{"compound": "zinc-blende GaP", "space_group": "F-43m", "system": "As on Ga's site, charge -1, spin 1/2, about C3v symmetry", "method": "DD-PBE0 on HSE06 geometries", "remark": "a mean over unlike nuclei or directions", "net unpaired spin on all arsenic atoms combined [electrons]": 0.29, "net unpaired spin on all gallium atoms combined [electrons]": 0.15, "net unpaired spin on all phosphorus atoms combined [electrons]": 0.56}
{"compound": "wurtzite GaN", "system": "complex formed by the hydrogen interstitial and substitutional arsenic on the nitrogen site (H_i–As_N), charge 0, spin 1/2, about Cs symmetry", "method": "r2SCAN on HSE06 geometries", "remark": "this charge is never the stable one", "net unpaired spin on all arsenic atoms combined [electrons]": 0.01, "net unpaired spin on all gallium atoms combined [electrons]": 0.32, "net unpaired spin on all hydrogen atoms combined [electrons]": 0.22, "net unpaired spin on all nitrogen atoms combined [electrons]": 0.46}